Calculated properties

Crystal & Method & Remark & Activation barrier from the separately adsorbed reactants [eV] \\
\hline
CHCCHCHCHCHO* + O* → CHCCHCCHCHO* + OH* on Ru(0001) & optB88-vdW//rev-vdW-DF2 & the same calculation in rev-vdW-DF2 missed its lab check & 1.56 \\